First-principles data

Calculations on O2 on Rh(111) with 1.9 preadsorbed MeCp ligands per nm² (1.57 nm² cell) with rev-vdW-DF2 yield a q_ads (Bader) of -0.84 e, a change in surface work function after adsorption of 0.18 eV and a highest harmonic vibrational frequency of the adsorbate of 637 cm^-1.

With rev-vdW-DF2, we obtain for adsorbed CH2 on Ru(0001) with preadsorbed PF3 at 2.9 per nm² (1.02 nm² cell) a q_ads (Bader) of -0.41 e, a change in surface work function after adsorption of -0.16 eV and a highest harmonic vibrational frequency of the adsorbate of 2960 cm^-1.